First-principles data

DFT-HSE06 gives triclinic Y4CoCr3O12 (P-1) a clamped-ion dielectric permittivity ε(∞) of 4.82, an optical refractive index of 2.20, a birefringence δ of 0.036, a reflectivity below the band gap of 0.140 and an electronic dipole polarizability of 28.9 Å³ per formula unit. DFT-HSE06 gives monoclinic sodium indium double tungstate (P2/c) a clamped-ion dielectric permittivity ε(∞) of 3.81, an optical refractive index of 1.95, a birefringence δ of 0.209, a reflectivity below the band gap of 0.104 and an electronic dipole polarizability of 17.1 Å³ per formula unit.